Calculated properties

Q: What does r2SCAN give for GdHoCu2O2S2 (P4mm)?
A: The spacing between the uppermost valence band and the next one of like spin is 0.00 eV.

Task: estimate the r2SCAN result for ScRu5Ga4 (P4/mmm).
Answer: calculated energy gap 0.00 eV

Q: What does r2SCAN give for Cu3Au2Zn4 (C2/m)?
A: The plasma energy ħω_p is 8.39 eV, the rms band velocity at the Fermi level is 11.9 ×10⁵ m/s, the ρ0λ product is 8.54 ×10⁻¹⁶ Ω m², the minimum unscreened plasma frequency is 7.80 eV, the largest principal value of ωp is 9.27 eV and the resistivity × MFP along the best axis is 7.24 ×10⁻¹⁶ Ω m².

Q: What does r2SCAN give for Mg4CuAu3 (R-3m)?
A: The mean atomic volume is 16.9 A^3/atom.